Computed values

1. copper zinc oxide (Cu2ZnO4) [R3m], Al_{Zn} (6-fold site), 1 in every 4 substituted: SOGGA near-Fermi-level density of states (DOS, window half-width ≈ 0.4 eV) 0.777 states/eV per atom